With GGA-PBE, we obtain for a neutral In vacancy defect (Vac(In)) in AlIn2As3 in I-4m2 (30-atom supercell) a total magnetization of the cell of 0.973 μ_B and a maximum local spin moment of 0.074 μ_B.